Simulation summary

formula & symmetry & system & method & remark & result \\
\hline
BiGa₂In₉ & P4/mmm & - & DFT-r2SCAN & - & formation energy relative to the convex hull 87 meV atom⁻¹ \\
Na4LiVCl8 & Cmmm & - & r²SCAN + spin-orbit coupling & - & magnetocrystalline anisotropy constant 0.0005 MJ/m³; magnetocrystalline energy 0.0010 meV per magnetic atom \\
Cr₂MoSi₆ & C222 & - & HSE06 + spin-orbit coupling & - & intrinsic conductivity normalised by the relaxation time τ at 600 K 0.00019 ×10¹⁸ per Ω m s; intrinsic conductivity normalised by the relaxation time τ at 900 K 0.013 ×10¹⁸ per Ω m s \\
trigonal SiO₂(01-11)/tetragonal InGaAs₂(100) [zincblende (110)] junction & - & - & r²SCAN+rVV10 & - & ideal work of separation (W_sep) 0.50 J/m²; interface dipole (ID) 0.31 eV \\
Ba₃Ir₂NbO₉ & P6₃/mmc & - & DFT-r2SCAN & - & iridium electric field gradient (Vzz) 22.2 ×10²¹ V/m²; asymmetry parameter η of the Ir EFG tensor 0.03; magnitude of e²qQ/h at the Ir site 439 MHz; highest pure quadrupole resonance frequency of iridium 219 MHz \\
AlCr₂ & I4/mmm & neutral Al vacancy defect, Al-rich & DFT-r2SCAN & ends as Cr on Al's site beside a vacancy of Cr & formation enthalpy 2.01 eV \\
monolayer BiOBr supported on Pb(110) & - & - & r²SCAN+rVV10 with HSE06 band edges & this method failed a lab check: a barrier's change between two contacts, against spectra & n-type Schottky barrier height -0.535 eV \\
1L-PbI₂/1L-TiNBr & - & - & r²SCAN+rVV10 & - & interfacial dipole shift -0.002 eV \\
PrIrGe & Pnma & 193Ir Mössbauer spectrum & DFT-r2SCAN & - & Ir isomer shift relative to Ir metal -0.04 mm/s; ΔEQ(Ir) -2.19 mm/s; iridium electric field gradient (Vzz) -13.2 ×10²¹ V/m²; asymmetry parameter η of the Ir EFG tensor 0.70 \\
CaLa₄S₈Y₃ & R-3m & - & DFT-r2SCAN & - & lowest plasmon excitation energy 2.33 eV; transparency window width above the plasmon energy 0.00 eV \\
Se₇Sn₅ & C2/m & conduction-band electrons & r²SCAN + spin-orbit coupling & The undoped crystal's own electrons and holes change the coefficient by 10 μV/K or more up to 10²¹ per cm³ at 300 K, up to 10²¹ at 600 K and up to 10²¹ at 900 K, and the second set's often at heavier doping and lower temperature too. Those values, of which some even have their sign reversed, hang on the overlap, and on giving electrons and holes the same relaxation time. r2SCAN can close a real gap. HSE06 gives these bands no gap & Seebeck coefficient at 600 K and a carrier concentration of 1e+19 cm⁻³ 0 μV/K \\
palladium tetrafluoride (PdF₄) & Fdd2 & interstitial Cu atom, μi fixed by the host's decomposition phases & r²SCAN with HSE06 band edges & further charges may be stable & energy of formation for net charge +1 with the electron chemical potential at the VBM 0.27 eV \\